Computed values

- Cu₅AlP (P4/mmm), V_{Al} (q = 0), pure-element reservoirs, 28-atom supercell: r²SCAN+D3(BJ)-ATM E_f 2.13 eV
- TaVMn₂Ir₂Al₂ (P4̄m2), Al_{Mn} (q = 0), pure-element reservoirs, 32-atom supercell: PET-OMat-S (machine-learned potential) E_f 1.03 eV